Computed values

1. bare InAs(110) surface, reaction H2S(g) → SH* + H* (dissociative adsorption; SH goes to the In atom and H to the As atom) at two bonded surface atoms (bare In and bare As), 1.57 nm² slab cell: r2SCAN+rVV10 R(S-In) in the transition-state geometry, new bond 2.59 Å, R(H-As) in the transition-state geometry, new bond 1.69 Å, transition-state interatomic distance of the S–H bond broken in the reaction 1.89 Å, lower bound on ν_imag at the transition state 740 cm-1